Calculated properties

* SnSi2Ge3 (P63mc), neutral Si_{Ge} center (next to 3 Si and 1 Sn), 36-atom cell: DFT (r2SCAN) calculated energy of the lowest unoccupied state relative to the highest occupied state 0.000 eV
* AlMn3Sc2 (R-3m): DFT (r2SCAN) (remark: doubtful: it includes the strain energy of another functional's geometry) formation energy -0.03 eV atom⁻¹
* BiAlO4 (Cmmm): DFT (r2SCAN) unit-cell parameter a 6.465 Å, cell length b 6.554 Å, c-axis length 3.160 Å
* W2AgErO8 (C2/m), neutral V_{O} center (site 1 of 5), 24-atom cell, from the pure elements: MS1 (remark: doubtful: it includes the strain energy of another functional's geometry) energy of formation 3.84 eV
* Zn2Cu5Au (Pbam), Ag_{Au} center, 1 in 4: hybrid DFT (HSE06) near-Fermi-level density of states (DOS, window half-width ≈ 0.4 eV) 0.224 states/eV per atom
* Hf4S3Se3Te2 (Cm), P_{Se} center (site 2 of 3), 1 in 6: HSE06+D3(BJ) near-Fermi-level density of states (DOS, window half-width ≈ 0.4 eV) 0.111 states/eV per atom
* ZnSc2 (I4/mmm): PET-OMat-S (machine-learned potential) frequency of the lowest Γ-point optical mode (negative values denote imaginary frequencies) 144.9 cm^-1
* Ba2MgTeO6 (Fm-3m), Ta substituting for Te, 1 in 4: r2SCAN+D3(BJ)-ATM (remark: doubtful) M_tot per cell 0.329 μB, maximum spin magnetic moment on a single atom 0.028 μB
* V3Te2 (I4/mmm), two-dimensional (2D) nanosheet, 3 layers: r2SCAN+rVV10 electron work function 4.00 eV
* Y3Ni2CuAl3, (10-10) film, about 12 Å thick (on the ordered crystal's own axes): PBEsol+SOC electron work function 3.12 eV
* MnTiO4 (P2/c), (001) surface, 7.3 Å film: r2SCAN+rVV10 (remark: not the ground state) maximum spin magnetic moment on a single atom 2.581 μB
* YSc2InN4 (P2/m), neutral N vacancy (next to 2 In, 3 Sc and 1 Y), 32-atom cell: DFT-PBEsol calculated largest E_g near the Fermi energy 0.326 eV, calculated energy of the lowest unoccupied state relative to the highest occupied state 0.000 eV
* Al3AgMn2 (P4/mmm), neutral Al_{Mn} center, 24-atom cell: DFT (r2SCAN) near-Fermi-level density of states (DOS, window half-width ≈ 0.4 eV) 0.389 states/eV per atom, spin polarization near the Fermi level -10.70 %, M_tot per cell 19.55 μB, maximum spin magnetic moment on a single atom 3.028 μB
* MnWVTi (F-43m): hybrid DFT (HSE06) near-Fermi-level density of states (DOS, window half-width ≈ 0.2 eV) 0.986 states/eV per atom, mean Fermi velocity ⟨v_F⟩ 4.286 10⁵ m/s
* GaZn2Rh (P63/mmc), (0001) surface, 11.9 Å film: DFT-PBEsol near-Fermi-level density of states (DOS, window half-width ≈ 0.2 eV) 0.472 states/eV per atom
* Sc4SiPS2 (I-4m2), (100) surface, 5.2 Å film: HISS (remark: doubtful: it includes the strain energy of another functional's geometry) E_surf 0.81 J m-2